Simulation summary

a vacancy of Hf beside a vacancy of S in free-standing monolayer 1T-HfS2
functional: rev-vdW-DF2
remark: such values missed their lab check
ε(2+/0) − Ev: 0.01 eV
Ec − ε(2+/0): 1.21 eV
Fermi-level position of the +2/0 charge-state transition, with the vacuum level as zero: -6.51 eV
ε(0/2-) − Ev: 1.02 eV
Ec − ε(0/2-): 0.20 eV
Fermi-level position of the 0/-2 charge-state transition, with the vacuum level as zero: -5.50 eV

α-quartz silicon(IV) oxide [P3_221], Hf atom occupying a Si lattice site (HfSi)
functional: r2SCAN with HSE06 band edges + a polaron self-interaction correction
remark: spin-orbit coupling matters here, and is left out; less sure for a partly filled d or f shell; the host's gap may be too narrow
ε(+/0) − Ev: 0.83 eV
Ec − ε(+/0): 6.96 eV

adsorbed SiI3N(CH3)2 on Si-terminated tetragonal MoSi2(112)
functional: optB88-vdW//rev-vdW-DF2
remark: the same calculation in rev-vdW-DF2 missed its lab check
ΔE_ads (negative for stable adsorption): -1.28 eV
formation energy with respect to gaseous CH4, NH3, SiH4, HI and H2: -2.04 eV

reaction MoO2I2(g) + e⁻ → MoO2I⁻(g) + I(g)
functional: PBE0-D3(BJ)//ωB97X-D3(BJ)
remark: not checked against measurements
thermochemical threshold at 0 K: 0.25 eV